compound & case & method & remark & quadrupole coupling C_Q of ¹⁷O [MHz] \\
\hline
amorphous InGaZnO4 (cooled at 270 K/ps) & O atom (bonded to 3 In and 1 Zn; to 3 In and 2 Zn without the defect; 3.17 Å from the defect) at interstitial H (charge -1; as a hydroxyl; nearest metals Zn at 2.2 Å, Zn at 2.3 Å, In at 2.5 Å, In at 2.6 Å and In at 2.7 Å) & LAK on r²SCAN geometries & such values missed their lab check; a learned potential made the glass; metals trap two of the electrons, and in HSE06 such forms are almost never as stable as charge +1; includes a lasting rearrangement of the glass & 1.84 \\